{"compound": "the reaction CCHC(C)CH(C)O* → CCHC(C)CHO* + C* on Ru(10-11)", "method": "r2SCAN+rVV10//rev-vdW-DF2", "remark": "not checked against measurements", "reaction energy (each species adsorbed separately) [eV]": -1.20}
{"compound": "surface reaction CH3NCH_ads → CH3N_ads + CH_ads on Al3Ta(110), Al termination", "method": "rev-vdW-DF2", "remark": "not checked against measurements", "reaction energy (each species adsorbed separately) [eV]": -0.66}
{"compound": "elementary step TiCl2* → TiCl* + Cl* at the N/Ti-terminated (100) surface of TiN", "method": "RPBE//rev-vdW-DF2", "remark": "this method puts whole depositions too far uphill", "reaction energy (each species adsorbed separately) [eV]": 1.32}
{"compound": "α-Al2O3(0001), hydroxylated, 15.3 bridging OH groups/nm²", "system": "reaction O-H* + W(NtBu)2(NMe2)2 → O-W(NtBu)2(NMe2)* + HNMe2 (first ligand exchange), 1.37 nm² surface cell", "method": "ωB97M-V//r2SCAN+rVV10", "remark": "not checked against measurements; other bonds change too", "reaction energy (from the separated reactants to the separated products) [eV]": -1.59, "reaction energy (from the separated reactants to the adsorbed products, before desorption) [eV]": -0.76}
{"compound": "elementary step CH2CHCC* → CHCHCC* + H* at the Al/Rh-terminated (110) surface of RhAl", "method": "RPBE//rev-vdW-DF2", "remark": "not checked against measurements", "reaction energy (each species adsorbed separately) [eV]": 0.19}
{"compound": "TiI* ⟶ Ti* + I* dissociation on the Si-terminated (111) facet of TiSi2 (C54 phase)", "method": "rev-vdW-DF2", "remark": "this method puts whole depositions too far uphill", "reaction energy (each species adsorbed separately) [eV]": 0.85}
{"compound": "Mo(110), with half a layer of O in threefold hollows (2×1)", "system": "reaction Ru(dmbd)(CO)3 → Ru(dmbd)(CO)2* + CO* (Ru(dmbd)(CO)3 = tricarbonyl(2,3-dimethylbutadiene)ruthenium), 1.12 nm² cell", "method": "RPBE//r2SCAN+rVV10", "remark": "not checked against measurements; the product is barely a minimum", "reaction energy (from the separated reactants to the adsorbed products) [eV]": 0.89}
{"compound": "amorphous TiO2 surface with an OH density of 4.1 nm⁻²", "system": "reaction O-H* + Hf(NMe2)4 → O-Hf(NMe2)3* + HNMe2 (Hf(NMe2)4 = tetrakis(dimethylamido)hafnium) at a full inhibitor layer of aniline (bound by aniline + OH* → C6H6N* + H2O; 2.7 per nm²), less one molecule per cell,, 1.46 nm² supercell", "method": "r2SCAN+rVV10", "remark": "not checked against measurements; one patch of a glass that a learned potential made; the separated products may be too high", "reaction energy (from the separated reactants to the separated products) [eV]": -1.90}
{"compound": "W(110) with 3.5 F per nm² on its terrace", "system": "etch step *WOF + *F → WOF2(g) (the W is an adatom, and takes F from the terrace), 1.13 nm² cell", "method": "RPBE//r2SCAN+rVV10", "remark": "not checked against measurements; a structure isn't fully relaxed; its electronic state is in doubt; the open-shell product is less sure", "reaction energy (to the separated products) [eV]": 3.97, "desorption energy of the gaseous product [eV]": 3.55}
{"compound": "Ir(CH2CHCH2)2(CH2CHCH)* fragmentation step giving Ir(CH2CHCH2)2* + CH2CHCH* on an Ir(111) slab", "method": "optB88-vdW//rev-vdW-DF2", "remark": "this method puts whole depositions too far uphill", "reaction energy (each species adsorbed separately) [eV]": -0.48}
{"compound": "(101)-oriented α-cristobalite SiO2 with 4.9 single surface silanol groups per square nanometer", "system": "etch step (*O)Si(CH3)3 + HF(g) + NH3(g) → *OH + NH3(g) + SiF(CH3)3(g) (HF breaking the last Si-O back bond, with NH3 as the proton's relay), 1.63 nm² surface cell", "method": "HSE06-D3(BJ)//r2SCAN+rVV10", "remark": "not checked against measurements; other bonds change too", "reaction energy (from the separated reactants to the separated products) [eV]": 0.05, "reaction energy (from the separated reactants to the adsorbed products, before desorption) [eV]": -1.16, "desorption energy of both gaseous products [eV]": 1.21}
{"compound": "the reaction CF3C(O)O* → CF2C(O)O* + F* on Cu(111)", "method": "optB88-vdW//rev-vdW-DF2", "remark": "not checked against measurements", "reaction energy (each species adsorbed separately) [eV]": 0.74}